Computed values

* InGaZnO4 in a low-density amorphous state at 5.53 g/cm³, O vacancy with one H 2.1 Å away (charge 0; as H on metal; the missing O was bonded to 2 In and 1 Zn; the metals nearest to the vacant site are In at 2.1 Å, In at 2.1 Å, Zn at 2.4 Å, Zn at 3.6 Å and Zn at 3.6 Å): r²SCAN (remark: not checked against measurements; a learned potential made the glass; the structure isn't a minimum in HSE06; it may ionize in a larger cell; this form is never the stable one in HSE06) root-mean-square width of the entire electron spin resonance spectrum arising from indium, gallium and hydrogen hyperfine interactions 372.8 mT, second-moment width √M2 of the full In, Ga and H ESR hyperfine envelope omitting the nucleus with the largest share of M2 146.9 mT, PR_spin (fraction of cell, ≈170 atoms) 0.052